LDA run on Sn₆SiO₈ (space group No. 119), Pt substitutional on Sn, 1 out of 12 (remark: doubtful: it includes the strain energy of another functional's geometry) finished: substitution energy E_sub = 3.8 eV
r²SCAN run on AgAu₅ (space group No. 189) finished: average DOS within approximately ±0.2 eV of the Fermi level = 0.277 states/eV per atom